Simulation summary

r²SCAN predicts that the (100) surface of TaRh (Pmma) (20.4 Å film) has a WF of 4.43 eV.
GGA-PBEsol predicts that the ZrIrAs(10-10) surface (#189) (5.7 Å thick film) (remark: doubtful: the cells may differ in a second way, such as a distortion that only some of them made, so their differences needn't come from the stated change) has a surface formation energy of 2.00 J/m².
HSE gives the double perovskite In2MnNiO6(010) surface (10.6 Å thick film) a largest local spin magnetic moment μ_spin of 2.827 μ_B.
vdW-DF-cx gives a strontium atom occupying a sodium lattice site in Cs2NaLi3As2 (#6) (site fraction 1/4) (remark: doubtful) a total magnetic moment per cell of 0.000 μ_B and a largest local spin magnetic moment μ_spin of 0.000 μ_B.
HISS gives a copper atom occupying a germanium lattice site in A15 Mo3Ge (site fraction 1/8) a mean density of states in a window of roughly ±0.4 eV centred on EF of 0.371 states/eV per atom.
N12 gives a bromine atom occupying a selenium lattice site (site 2 of 2) in ScInSe2 (#160) (site fraction 1/14) a substitutional energy of -0.04 eV.
optPBE-vdW gives a neutral aluminum monovacancy (site 4 of 4) in YSc3Al4N8 (#8) (supercell size: 48 atoms, reference: pure elements) (remark: doubtful: it includes the strain energy of another functional's geometry) a ΔEf of 7.04 eV.
GGA-PBEsol gives LaInPo2 (Amm2) a ΔHf of -0.91 eV/atom.